First-principles data

| compound | space group | case | theory | relative volume variation [%] |
|---|---|---|---|---|
| Ni4GeSi | P-6m2, No. 187 | external pressure of 6 GPa | DFT (PBE) | -2.939 |